Computed values

| compound | case | method | remark | result |
|---|---|---|---|---|
| a-InGaZnO4 model prepared by cooling at 3 K/ps | In atom (bonded to 4 O and 1 H; to 5 O without the defect; 1.88 Å from the defect) at an O vacancy holding one H (charge +1; as H on metal; the missing O was bonded to 1 In, 1 Ga and 1 Zn; nearest metals Zn at 1.8 Å, In at 2.0 Å, Ga at 2.5 Å, Ga at 3.3 Å and In at 3.7 Å) | LAK on r²SCAN geometries | such values missed their lab check, which had only other elements; a learned potential made the glass | quadrupole coupling C_Q of ¹¹⁵In -131 MHz |
| non-crystalline In-Zn oxide of metal composition In:Zn = 5:1 | In atom (with a share of the trapped electrons; neighbours O at 2.06, 2.21, 2.22 and 2.24 Å; nearest metal In at 3.01 Å; 1.94 Å from the defect) at an O vacancy (charge 0; the missing O was bonded to 3 In; nearest metals In at 1.8 Å, In at 1.9 Å, In at 2.4 Å, Zn at 3.0 Å and In at 3.8 Å) | r2SCAN | such values missed their lab check, which had only other elements; a learned potential made the glass | quadrupole coupling C_Q of ¹¹⁵In -138 MHz; field-gradient asymmetry η 0.66 |